Calculated properties

Task: estimate the rev-vdW-DF2 result for WOF$_{3}$ adsorbed on the O-precovered (12.1 nm⁻²), Si-terminated (112) surface of tetragonal WSi$_{2}$ (supercell area of 1.24 nm²) (remark: the surface itself rearranges; the layer rearranges into a higher form than its reference, and a lower one may exist; may include a further rebuilding of the surface).
Answer: Bader charge on the adsorbate (net) -1.24 e, Δφ on adsorption 0.16 eV and highest unscaled harmonic adsorbate frequency ω$_{max}$ 746 cm⁻¹

Task: estimate the r2SCAN+rVV10 result for acetic acid adsorbed on AlN(0001), with OH on three in four of the top Al atoms and H2O on the rest (coverage 1.00 per nm², intact) (remark: the slab has an unscreened polarization field; the surface is metastable, as it has a lower form; at best metastable, as a reacted form is lower in r2SCAN+rVV10).
Answer: Bader charge on the adsorbate (net, positive for electron loss) -0.03 e and VL shift upon adsorption -0.42 eV

Q: What does rev-vdW-DF2 give for SiH$_{4}$ adsorbed on a (211) iridium surface already carrying 1.6 acetylacetonate groups per square nanometer (1.82 nm² cell, acac: acetylacetonate) (remark: the layer rearranges into a lower form than its reference; it may split as it lands; the search may have missed a lower arrangement of the layer)?
A: The Bader charge on the adsorbate (net) is 0.01 e, the Δφ on adsorption is 0.07 eV and the highest unscaled harmonic adsorbate frequency ω$_{max}$ is 2191 cm⁻¹.

Q: What does r2SCAN+rVV10 give for octafluorocyclobutane adsorbed on Si(111), with one CH3 on each top Si atom (associative (non-dissociative) adsorption at 0.87 nm⁻²)?
A: The Bader charge on the adsorbate (net, positive for electron loss) is -0.03 e and the VL shift upon adsorption is -0.03 eV.

Q: What does rev-vdW-DF2 give for HCO on the (110) surface of molybdenum precovered with 10.7 CO species per nm² (supercell area of 1.12 nm²)?
A: The Bader charge on the adsorbate (net) is -1.02 e, the Δφ on adsorption is 0.00 eV and the highest unscaled harmonic adsorbate frequency ω$_{max}$ is 2991 cm⁻¹.

Q: What does r2SCAN+rVV10 give for SiH3(NMe2) adsorbed on amorphous Si3N4 with 4.3 F and 4.3 NH per nm² (coverage 0.86 per nm², intact) (remark: one small patch, and a learned potential made the glass; the surface is metastable, as it has a lower form)?
A: The Bader charge on the adsorbate (net, positive for electron loss) is 0.05 e and the VL shift upon adsorption is -0.31 eV.

Q: What does rev-vdW-DF2 give for CH$_{3}$OH adsorbed on Rh(211) already carrying 5.6 Cl adatoms per square nanometre (supercell area of 1.07 nm²)?
A: The Bader charge on the adsorbate (net) is 0.08 e, the Δφ on adsorption is -0.40 eV and the highest unscaled harmonic adsorbate frequency ω$_{max}$ is 3502 cm⁻¹.

Q: What does rev-vdW-DF2 give for SiHCl3 adsorbed on Ru/Si-terminated CsCl-type RuSi(110) precovered with 6.2 CO per nm² (0.97 nm² cell)?
A: The Bader charge on the adsorbate (net) is -0.01 e, the Δφ on adsorption is -0.01 eV and the highest unscaled harmonic adsorbate frequency ω$_{max}$ is 2213 cm⁻¹.